First-principles data

When a surface Al atom (bonded to 3 O, and to F of the adsorbate; 0.5 Å above the adsorbate-free surface's top heavy atom; one of 2 alike) beside reacted SiF2 (split into Si (on O) and 2 × F (on Al)) on bare (0001) surface of α-Al2O3 (coverage 0.73 × 10¹⁴ cm⁻²) is calculated with HSE06 ΔSCF on r2SCAN+rVV10 geometries (remark: its lab check passed, but had no case like this; its calibration, in a metal, may not carry over; other products may be lower), the Al 2p3/2 core ionization energy (relative to the vacuum level of the surface with no adsorbate, calibrated using one experimental peak) is 78.22 eV.